Computed values

When L21 Ru<sub>2</sub>NbAl (relaxed using the r2SCAN functional) is calculated with r²SCAN + spin-orbit coupling (remark: its Fermi surface is small, so slight doping could change this greatly; it has a gap, or nearly one, in some functional, so may be no metal), the ρ₀λ product (constant mean free path approximation) is 224 ×10⁻¹⁶ Ω m². When SrZn<sub>2</sub>Ge<sub>2</sub> (I4/mmm) (relaxed using the r2SCAN functional) is calculated with GGA-PBEsol, the ρλ along the a axis at constant λ is 22.5 ×10⁻¹⁶ Ω m², the product of bulk resistivity and electron mean free path for current along c, with constant mean free path is 30.0 ×10⁻¹⁶ Ω m² and the ρλ (constant λ, from direction-averaged σ) is 24.6 ×10⁻¹⁶ Ω m². When LaCu<sub>2</sub> (P6/mmm) (relaxed using the r2SCAN functional) is calculated with r²SCAN + spin-orbit coupling, the ρλ along the a axis at constant λ is 10.0 ×10⁻¹⁶ Ω m², the product of bulk resistivity and electron mean free path for current along c, with constant mean free path is 15.6 ×10⁻¹⁶ Ω m² and the ρλ (constant λ, from direction-averaged σ) is 11.4 ×10⁻¹⁶ Ω m². We ran HSE on Hf<sub>3</sub>Cu<sub>4</sub>Si<sub>2</sub> (P-62m) (relaxed using the r2SCAN functional) and found that its ρλ along the a axis at constant λ is 27.8 ×10⁻¹⁶ Ω m², its product of bulk resistivity and electron mean free path for current along c, with constant mean free path is 26.7 ×10⁻¹⁶ Ω m² and its ρλ (constant λ, from direction-averaged σ) is 27.5 ×10⁻¹⁶ Ω m². When Bi2Te3-type In<sub>2</sub>Te<sub>3</sub> (relaxed using the r2SCAN functional) is calculated with r²SCAN (remark: without dispersion, so weakly bound layers or chains may lie too far apart), the ρλ along the a axis at constant λ is 91.9 ×10⁻¹⁶ Ω m², the product of bulk resistivity and electron mean free path for current along c, with constant mean free path is 38.6 ×10⁻¹⁶ Ω m² and the ρλ (constant λ, from direction-averaged σ) is 62.9 ×10⁻¹⁶ Ω m². When Heusler YPd<sub>2</sub>Pb (Fm-3m) (relaxed using the r2SCAN functional) is calculated with r²SCAN (remark: the lattice has imaginary phonons at 295 K in one or more functionals), the ρ₀λ product (constant mean free path approximation) is 13.2 ×10⁻¹⁶ Ω m². We ran LAK on Mg<sub>2</sub>TiIr<sub>5</sub>B<sub>2</sub> (P4/mbm) (relaxed using the r2SCAN functional) and found that its ρλ along the a axis at constant λ is 30.2 ×10⁻¹⁶ Ω m², its product of bulk resistivity and electron mean free path for current along c, with constant mean free path is 14.1 ×10⁻¹⁶ Ω m² and its ρλ (constant λ, from direction-averaged σ) is 21.9 ×10⁻¹⁶ Ω m². We ran GGA-PBEsol on LiCa<sub>2</sub>Si<sub>3</sub> (Pnnm) (structure optimized with r2SCAN, axes chosen so that b > a > c) and found that its ρλ along the a axis at constant λ is 67.6 ×10⁻¹⁶ Ω m², its ρ₀λ product along b (constant mean free path approximation) is 562 ×10⁻¹⁶ Ω m², its product of bulk resistivity and electron mean free path for current along c, with constant mean free path is 18.2 ×10⁻¹⁶ Ω m² and its ρλ (constant λ, from direction-averaged σ) is 42.0 ×10⁻¹⁶ Ω m². We ran r²SCAN + spin-orbit coupling on Cu3Au-type ScIr<sub>3</sub> (remark: not checked against measurements) and found that its ρ₀λ product (constant mean free path approximation) is 6.98 ×10⁻¹⁶ Ω m². We ran r²SCAN + spin-orbit coupling on Li<sub>2</sub>AgPb (F-43m) (relaxed using the r2SCAN functional) and found that its ρ₀λ product (constant mean free path approximation) is 14.4 ×10⁻¹⁶ Ω m². When Mo (Im-3m) is calculated with HSE (remark: not checked against measurements), the ρ₀λ product (constant mean free path approximation) is 6.77 ×10⁻¹⁶ Ω m². When LaPd<sub>5</sub> (P6/mmm) (relaxed using the r2SCAN functional) is calculated with r²SCAN + spin-orbit coupling, the ρλ along the a axis at constant λ is 15.6 ×10⁻¹⁶ Ω m², the product of bulk resistivity and electron mean free path for current along c, with constant mean free path is 8.42 ×10⁻¹⁶ Ω m² and the ρλ (constant λ, from direction-averaged σ) is 12.2 ×10⁻¹⁶ Ω m². We ran RPBE on θ-CuGa<sub>2</sub> (remark: not checked against measurements) and found that its ρλ along the a axis at constant λ is 9.10 ×10⁻¹⁶ Ω m², its product of bulk resistivity and electron mean free path for current along c, with constant mean free path is 11.0 ×10⁻¹⁶ Ω m² and its (ρ₀λ)_avg, average over transport directions, constant mean free path is 9.66 ×10⁻¹⁶ Ω m². We ran r²SCAN on L11 PtCu (R-3m) (remark: not checked against measurements) and found that its ρλ along the a axis at constant λ is 6.73 ×10⁻¹⁶ Ω m², its product of bulk resistivity and electron mean free path for current along c, with constant mean free path is 15.2 ×10⁻¹⁶ Ω m² and its (ρ₀λ)_avg, average over transport directions, constant mean free path is 8.27 ×10⁻¹⁶ Ω m². When Ni2In3 (P-3m1) is calculated with HSE (remark: not checked against measurements), the ρλ along the a axis at constant λ is 12.2 ×10⁻¹⁶ Ω m², the product of bulk resistivity and electron mean free path for current along c, with constant mean free path is 17.7 ×10⁻¹⁶ Ω m² and the (ρ₀λ)_avg, average over transport directions, constant mean free path is 13.6 ×10⁻¹⁶ Ω m². When Ta<sub>3</sub>B<sub>4</sub> (Immm) (r2SCAN-optimized geometry with lattice parameters a < b < c) is calculated with LAK, the ρλ along the a axis at constant λ is 8.96 ×10⁻¹⁶ Ω m², the ρ₀λ product along b (constant mean free path approximation) is 11.2 ×10⁻¹⁶ Ω m², the product of bulk resistivity and electron mean free path for current along c, with constant mean free path is 12.9 ×10⁻¹⁶ Ω m² and the ρλ (constant λ, from direction-averaged σ) is 10.8 ×10⁻¹⁶ Ω m².